4H-silicon carbide, nearest-neighbor H_i–C_i pair, 4H polytype, charge 0, Cs symmetry, local vibrational mode: the 5th highest of 7, mostly of atoms other than the defect's H and C by DFT-r2SCAN → Δω_harm (¹²C→¹³C at defect C) -1.7 1/cm, ¹²C→¹³C isotope shift of the harmonic frequency for one C atom 1.40 Å from the defect's C -28.0 1/cm
diamond cubic silicon (Fd-3m, No. 227), nearest-neighbor O_i–C_i pair, charge +1, Cs symmetry, local vibrational mode: the 2nd highest of 4 by DFT-r2SCAN → Δω_harm (¹²C→¹³C at defect C) -22.1 1/cm, change in harmonic wavenumber when one silicon-28 atom 1.79 Å from the defect's carbon is replaced by silicon-30 -5.0 1/cm
monoclinic HfO2 (P21/c), Ba on Hf's site next to Si on Hf's site, charge -2, C1 symmetry, local vibrational mode: the 2nd highest of 2, mainly a stretch of O-Si by DFT-r2SCAN (remark: its lab check passed, but had no case like this) → change in harmonic wavenumber when the defect's silicon-28 atom is replaced by silicon-30 -9.2 1/cm, ¹⁶O → ¹⁸O isotope shift of the harmonic frequency for an O atom 1.64 Å from the defect Si atom -26.6 1/cm
wurtzite GaN (P63mc), interstitial N next to interstitial N, charge +2, Cs symmetry, local vibrational mode: the 7th highest of 8 found about its light atoms, shared by the defect's N and N, in a phonon gap by DFT-r2SCAN (remark: its lab check passed, but had no case like this; the defect has a further local mode, which wasn't calculated) → change in harmonic vibrational wavenumber upon ¹⁵N labeling of both ¹⁴N atoms in the defect -11.6 1/cm
cuprite dicopper oxide, nearest-neighbor H_i–H_i pair, charge 0, C1 symmetry, local vibrational mode: the 5th highest of 6 found about its light atoms, a bend or wag of H across its bonds to Cu and Cu by DFT-r2SCAN (remark: the structure may be metastable in r2SCAN; the defect has a further local mode, which wasn't calculated) → ¹⁶O → ¹⁸O isotope shift of the harmonic frequency for an O atom 0.98 Å from the defect H atom -5.3 1/cm
zinc-blende InP (F-43m), P on In's site next to Si on In's site, charge +1, Cs symmetry, local vibrational mode: the 9th highest of 10 found about its light atoms, in a phonon gap by DFT-r2SCAN (remark: its lab check passed, but had no case like this; the defect has a further local mode, which wasn't calculated; further local modes may be missing) → change in harmonic wavenumber when the defect's silicon-28 atom is replaced by silicon-30 -1.6 1/cm
β-Ga2O3 (C2/m), Be on Ga's site next to C on O's site, charge +3, at a 6-fold site of Ga and a 4-fold site of O, C1 but nearly Cs symmetry, local vibrational mode: the 2nd highest of 3 by DFT-r2SCAN (remark: its lab check passed, but had no case like this) → Δω_harm (¹²C→¹³C at defect C) -26.4 1/cm
α-aluminium oxide, nearest-neighbor O_i–O_i pair, charge 0, C2 symmetry, local vibrational mode: the 2nd highest of 4 found about its light atoms, shared by the defect's O and O by DFT-r2SCAN (remark: its lab check passed, but had no case like this; the structure may be metastable in r2SCAN) → ¹⁶O → ¹⁸O isotope shift of the harmonic frequency (both defect O atoms substituted) -35.4 1/cm
alpha-quartz silicon dioxide (P3221, No. 154), nearest-neighbor Sn_Si–C_Si pair, charge 0, C1 symmetry, local vibrational mode: the 3rd highest of 5, in a phonon gap by DFT-r2SCAN (remark: its lab check passed, but had no case like this; the structure may be metastable in r2SCAN) → Δω_harm (¹²C→¹³C at defect C) -19.0 1/cm, ¹⁶O → ¹⁸O isotope shift of the harmonic frequency for an O atom 1.41 Å from the defect C atom -8.1 1/cm
InGaZnO4 (P2/m), Si on Ga's site next to a vacancy of Ga, Ga and Zn ordered in rows, charge -2, C1 symmetry, local vibrational mode: the 4th highest of 4, mainly a stretch of O-Si by DFT-r2SCAN (remark: its lab check passed, but had no case like this) → change in harmonic wavenumber when the defect's silicon-28 atom is replaced by silicon-30 -8.2 1/cm, ¹⁶O → ¹⁸O isotope shift of the harmonic frequency for an O atom 1.68 Å from the defect Si atom -25.5 1/cm
monoclinic zirconium oxide (P21/c, No. 14), nearest-neighbor H_i–Cl_O pair, charge 0, at a 3-fold site of O, C1 symmetry, local vibrational mode: the 3rd highest of 3 by DFT-r2SCAN → ¹⁶O → ¹⁸O isotope shift of the harmonic frequency for an O atom 2.32 Å from the defect H atom -1.8 1/cm
cubic Y2O3 (Ia-3), Ge on Y's site next to N on O's site, charge +4, C1 symmetry, local vibrational mode: the 3rd highest of 4 found about its light atoms by DFT-r2SCAN (remark: its lab check passed, but had no case like this) → isotopic shift in harmonic frequency on replacing the defect's ¹⁴N with ¹⁵N -6.7 1/cm, Δω_harm (¹⁶O → ¹⁸O at a nearby O site) -22.1 1/cm
β-silicon nitride, nearest-neighbor C_Si–C_Si pair, charge -4, C1 but nearly Cs symmetry, local vibrational mode: the 2nd highest of 5 found about its light atoms by DFT-r2SCAN (remark: the structure may be metastable in r2SCAN; further local modes may be missing) → harmonic isotopic shift Δν of the doubly labelled ¹³C₂ defect relative to the ¹²C₂ defect -36.7 1/cm, change in harmonic vibrational frequency upon ¹⁵N labeling of one ¹⁴N located 1.19 Å from the C of the defect -14.4 1/cm
diamond-cubic germanium, nearest-neighbor Sn_Ge–B_Ge pair, at the measured lattice, charge -1, C3v symmetry, local vibrational mode: the 2nd highest of 2, mainly a stretch of Sn-B by DFT-r2SCAN → ¹¹B→¹⁰B isotope shift of the harmonic frequency for the defect's B atom 24.9 1/cm
HZO (Pc, No. 7), nearest-neighbor H_i–Al_Zr pair, polar orthorhombic phase, Hf and Zr in alternate (001) planes, charge -2, C1 symmetry, local vibrational mode: the highest of 3 by DFT-r2SCAN → harmonic frequency shift on replacing the defect's hydrogen with deuterium -433.8 1/cm, harmonic H/D frequency ratio with the defect's H replaced by D 1.397
2H-tungsten disulphide (P63/mmc, No. 194), H_i center, 2H polytype, at the measured lattice, charge -1, Cs symmetry, local vibrational mode: the 2nd highest of 4, a bend or wag of H across its bond to S by DFT-r2SCAN → harmonic frequency shift on replacing the defect's hydrogen with deuterium -227.0 1/cm, harmonic H/D frequency ratio with the defect's H replaced by D 1.391, harmonic isotope shift for ³²S → ³⁴S at an S atom 1.48 Å from the defect's H -0.6 1/cm
c-indium sesquioxide, N_i center, charge 0, C1 symmetry, local vibrational mode: the highest of 3, mainly a stretch of O-N by DFT-r2SCAN (remark: its lab check passed, but had no case like this) → isotopic shift in harmonic frequency on replacing the defect's ¹⁴N with ¹⁵N -19.3 1/cm, ¹⁶O → ¹⁸O isotope shift of the harmonic frequency for an O atom 1.35 Å from the defect N atom -32.4 1/cm
MgO (Fm-3m), interstitial H next to interstitial H, charge 0, C3v symmetry, local vibrational mode: the 3rd highest of 4, mainly a rattling of the whole H2 molecule, 2-fold degenerate by DFT-r2SCAN (remark: the structure may be metastable in r2SCAN; the structure changed as it relaxed) → Δω_harm (H → D at both defect H atoms) -296.1 1/cm, H/D wavenumber ratio in the harmonic approximation on deuteration of both of the defect's hydrogen atoms 1.348
anatase titania, nearest-neighbor H_i–V_Ti pair, charge -3, C1 symmetry, local vibrational mode: the highest of 2, mainly a stretch of O-H by DFT-r2SCAN (remark: rough, as the stretch pulls hard on its neighbours) → harmonic frequency shift on replacing the defect's hydrogen with deuterium -883.0 1/cm, harmonic H/D frequency ratio with the defect's H replaced by D 1.371, ¹⁶O → ¹⁸O isotope shift of the harmonic frequency for an O atom 0.99 Å from the defect H atom -11.1 1/cm
wurtzite zinc(II) oxide, nearest-neighbor H_i–Ag_Zn pair, charge 0, Cs symmetry, local vibrational mode: the highest of 4, mainly a stretch of O-H by DFT-r2SCAN → harmonic frequency shift on replacing the defect's hydrogen with deuterium -920.1 1/cm, harmonic H/D frequency ratio with the defect's H replaced by D 1.375, ¹⁶O → ¹⁸O isotope shift of the harmonic frequency for an O atom 0.98 Å from the defect H atom -10.7 1/cm
hafnium orthosilicate (I41/amd, No. 141), nearest-neighbor H_i–N_O pair, charge 0, C1 symmetry, local vibrational mode: the 3rd highest of 3, a bend or wag of H across its bond to N, in a phonon gap by DFT-r2SCAN (remark: its lab check passed, but had no case like this) → isotopic shift in harmonic frequency on replacing the defect's ¹⁴N with ¹⁵N -2.7 1/cm
B3 aluminum arsenide, nearest-neighbor H_i–O_As pair, charge 0, Cs symmetry, local vibrational mode: the 10th highest of 10 found about its light atoms, in a phonon gap by DFT-r2SCAN (remark: its lab check passed, but had no case like this; further local modes may be missing) → harmonic ¹⁶O → ¹⁸O isotope shift for the defect O atom -1.9 1/cm